{"compound": "Lu2 S1 Te1", "space_group": "P63/mmc", "method": "LAK", "remark": "doubtful: it includes the strain energy of another functional's geometry", "ΔE relative to R-3m [meV per atom]": -44.88}
{"compound": "BaIr", "space_group": "Cmcm", "method": "SCAN", "remark": "doubtful: it includes the strain energy of another functional's geometry", "ΔE relative to R-3m [meV per atom]": 28.22}